Computed values

r2SCAN+rVV10 predicts that the band of the antisymmetric deformation of CH3 bonded to C (mixed with the antisymmetric deformation of CH3 bonded to O; 2 modes per cell) at the reacting site after the step O-H* + Si(nPr)(OMe)3 → O-Si(nPr)(OMe)2* + MeOH on α-cristobalite SiO2(101) surface with 4.9 single silanol groups per nm² (1.6 nm² per periodic cell) (remark: such values missed their lab check in r2SCAN+rVV10; the product may have lower forms) has a harmonic wavenumber of the band's lowest mode of 1470 cm-1, a harmonic wavenumber of the band's highest mode of 1489 cm-1, a harmonic wavenumber (as seen by a field normal to the surface) of 1488 cm-1 and a harmonic wavenumber (as seen by a field parallel to the surface) of 1476 cm-1.

r2SCAN+rVV10 predicts that the band of the bend of SiH bonded to three Si (2 modes per cell) at the reacting site before the step Si-H* + SiMe3(NMe2) → Si-SiMe3* + HNMe2 on Si(100)-(2×1)-H phase with all dimers doubly occupied as H–Si–Si–H (1.2 nm² per periodic cell) has a harmonic wavenumber of the band's lowest mode of 613 cm-1 and a harmonic wavenumber of the band's highest mode of 621 cm-1.

r2SCAN+rVV10 predicts that the band of the Ge-H stretch of GeH bonded to three Ge (3 modes per cell) at the reacting site after the step Ge-H* + Hf(NMe2)4 → Ge-Hf(NMe2)3* + HNMe2 on Ge(100)-(2×1)-H phase with all dimers doubly occupied as H–Ge–Ge–H (1.3 nm² per periodic cell) (remark: the product may have lower forms) has a harmonic wavenumber of the band's lowest mode of 2019 cm-1, a harmonic wavenumber of the band's highest mode of 2038 cm-1, a harmonic wavenumber (as seen by a field normal to the surface) of 2030 cm-1 and a harmonic wavenumber (as seen by a field parallel to the surface) of 2025 cm-1.